Calculated properties

5-layer stack of H-MoTe2 in AbA CaC BcB CaC AbA stacking, stacking notation starts at the bottom, capitals mark anions | HSE06 on r²SCAN+rVV10 geometries (remark: not checked against measurements) | CB edge position (0.60 of the way from the zone centre to K) vs. top vacuum level -3.870 eV | contribution of layer 1 from the bottom to the conduction band minimum 5 % | contribution of layer 2 from the bottom to the conduction band minimum 23 % | contribution of layer 3 from the bottom to the conduction band minimum 43 % | contribution of layer 4 from the bottom to the conduction band minimum 23 % | contribution of layer 5 from the bottom to the conduction band minimum 5 %